formula, space group, system, functional, remark, ΔEf [eV]
Ba4SbTe2Br, I4/mmm, "neutral Sb vacancy, 40-atom cell, from the pure elements", AM05, doubtful, 4.06